With r²SCAN+U, we obtain for Ca2LaFe3O8 (space group Pmc21) a largest spin moment within a sphere of 3.87 μB and a best other order less best altermagnet of -23 meV per magnetic atom.
With r²SCAN+rVV10 shifted to the HSE06 gap, we obtain for Cs2AuICl6 (space group I4/mmm) a refractive index at long wavelengths of 3.37, an electronic permittivity of 11.4, a birefringence at long wavelengths of 1.994, a birefringence at 589 nm of 0.374, an onset of direct absorption at 1 per μm of 0.83 eV and a theoretical onset above band gap of 0.10 eV.
Calculations on the strontium gallium germanide Sr2Ga2Ge (space group C2/m) with DFT-r2SCAN yield an interband ε2 (3 eV) of 12 and an interband ε2 (5 eV) of 5.8.
With DFT-HSE06, we obtain for LiNi(CO3)(SO4) (space group P21) a sizes of the largest moments within atomic spheres (Ni) of 1.42 μB and a sizes of the largest moments within atomic spheres (O) of 0.17 μB.
With DFT-r2SCAN, we obtain for the Pd-Ag compound PdAg5 (space group Immm) a permittivity at 633 nm (ε1) of -9.5 and a permittivity at 633 nm (ε2) of 8.5.
With r²SCAN+rVV10, we obtain for C3H4LiN7O (space group P-1) an elastic constant (C44) of 17.4 GPa, an elastic constant (C55) of 4.2 GPa, an elastic constant (C66) of 10.1 GPa, an elastic constant (C14) of -1.0 GPa, an elastic constant (C15) of 0.7 GPa and an elastic constant (C16) of -1.2 GPa.
With r²SCAN+rVV10 shifted to the HSE06 gap, we obtain for Ca5Sb2As2 (space group Cmce) a theoretical onset above band gap of 0.46 eV, an onset of direct absorption at 10 per μm of 2.46 eV, a direct absorption at 589 nm of 3.6 per μm and an efficiency of an ideal solar cell 0.5 μm thick by direct absorption of 16.8 %.
Calculations on NiIr2Zn (space group C2/m) with DFT-r2SCAN yield a colour CIELAB (L*) of 84, a colour CIELAB (a*) of 1, a colour CIELAB (b*) of 4 and a colour CIELAB (C*) of 4.
Calculations on the sodium lithium copper oxide Na2Li3CuO4 (space group C2/m) with DFT-r2SCAN yield a mean Bader charge (Na) of 0.85 e, a mean Bader charge (Li) of 0.88 e, a mean Bader charge (Cu) of 1.12 e and a mean Bader charge (O) of -1.37 e.
With r²SCAN+rVV10, we obtain for IrSF (space group R3m) an elastic constant (C11) of 204 GPa, an elastic constant (C12) of 69.8 GPa, an elastic constant (C13) of 26.0 GPa, an elastic constant (C33) of 46.9 GPa, an elastic constant (C44) of 12.8 GPa and an elastic constant (C14) of -0.8 GPa.
With r²SCAN+rVV10, we obtain for the cesium sodium cadmium bromide Cs3Na3CdBr8 (space group R-3m) an electron mass (in the ab plane) of 0.46 m_e and an electron mass (along c) of 0.52 m_e.
Calculations on the Ba-Ca compound Ba5Ca4 (space group I4/mmm) with DFT-r2SCAN yield a nearest neighbours (Ca–Ca) of 3.92 Å and a nearest neighbours (Ba–Ba) of 4.10 Å.
Calculations on Na3AcBi2S6 (space group C2/m) with r²SCAN shifted to the HSE06 gap+SOC yield a theoretical onset above band gap of 0.13 eV, an onset of direct absorption at 10 per μm of 2.61 eV, a direct absorption at 589 nm of 0.00 per μm and an efficiency of an ideal solar cell 0.5 μm thick by direct absorption of 12.6 %.
With DFT-r2SCAN, we obtain for BaIn2F8 (space group C2/m) an energy above hull of 0.0 meV/atom, a cohesive energy of 4.48 eV/atom and a density of 6.07 g/cm³.
With DFT-r2SCAN, we obtain for ScAm3O6 (space group R-3) a mean Bader basin volume (Sc) of 8.5 Å³, a mean Bader basin volume (Am) of 18.8 Å³ and a mean Bader basin volume (O) of 14.8 Å³.
Calculations on Pd8SbP2 (space group C2/m) with DFT-r2SCAN yield a field gradient Vzz (Sb) of 10.1 ×10²¹ V/m², a field gradient's asymmetry (Sb) of 0.97, a quadrupole coupling size (Sb) of 132 MHz, a highest NQR line (Sb) of 35.2 MHz, a field gradient Vzz (P) of -2.12 ×10²¹ V/m² and a field gradient's asymmetry (P) of 1.